Zn₃S₂Se (#156)
functional: HSE06
computed largest E_g near the Fermi energy: 2.748 eV
computed HOMO-LUMO gap: 2.748 eV

RuSn₄P₄ (#1)
functional: PBEsol
V/N: 21.7 Å^3/atom

PtNi₆Ge₄ (#156), In atom occupying a Ge lattice site (site 1 of 4), 1 of 12 replaced
functional: PBEsol
substitutional energy: 0.28 eV

Mo₂ZrO₈ (#12), Hf atom occupying a Zr lattice site, 1 of 4 replaced
functional: r²SCAN
remark: doubtful: it includes the strain energy of another functional's geometry
substitutional energy: -0.33 eV

InNiRbCl₆ (#149)
functional: HSE06
magnetic moment per atom: 0.22 μ_B/atom

SnInI₃(110) slab (#12), film 12.9 angstroms in thickness
functional: SOGGA
E_vac − E_VBM: 5.48 eV

D019 InTi₃ (#194), Sn atom occupying a Ti lattice site, 1 of 18 replaced
functional: HSE06
average DOS within approximately ±0.4 eV of the Fermi level: 0.661 states/eV per atom

Cd3Zn6Se3AsTe5 (Cm), far pair
functional: PBEsol
remark: doubtful: the reference from which the result counts may be unsound
pair interaction energy (negative = attractive): 0.020 eV

W2RuNi (P4/mmm), Ir substituting for Ru, 1 in 8
functional: r²SCAN
average DOS within approximately ±0.4 eV of the Fermi level: 0.544 states/eV per atom

InSc₄Se₆ (#11)
functional: r²SCAN
lattice parameter a: 3.901 angstrom
lattice constant b: 20.41 angstrom
unit cell dimension c: 6.775 angstrom

Sr3Sb2S4Te2 (R-3m), neutral Te interstitial, 33-atom cell, from the pure elements
functional: rev-vdW-DF2
remark: doubtful: it relaxed to a cell whose proportions differ from the given one's by over 8%
formation energy E_f: 2.08 eV

B₈P₂As₂BiSb₃ (#6)
functional: mBEEF
remark: doubtful: it includes the strain energy of another functional's geometry
ΔH_mix relative to B₄PAsSb₂ (R3m) and B₄PAsBi₂ (R3m): 0.943 meV/atom

3R-CuYO₂(101̄0) slab, film 6.1 angstroms in thickness
functional: PBEsol
mean nearest-neighbour distance: 1.863 angstrom
film thickness (nucleus to nucleus): 5.699 angstrom
smallest interatomic separation: 1.736 angstrom

Ta4Sn8Pt4PSe31 (P3m1)
functional: HISS
average DOS within approximately ±0.4 eV of the Fermi level: 0.189 states/eV per atom

GaHf₂C (#166), neutral vacant Ga site, 28-atom supercell
functional: r²SCAN
mean outward displacement of first-shell atoms from the defect site: 0.014 angstrom
max. displacement of host atoms: 0.041 angstrom

PdCo₂Fe₃ (#123)
functional: rMS-RPBEl
magnetic moment per atom: 2.15 μ_B/atom